Simulation summary

Formula	Theory	Surface energy [J/m²]
hexagonal NiSe (11-20) surface	r2SCAN	0.7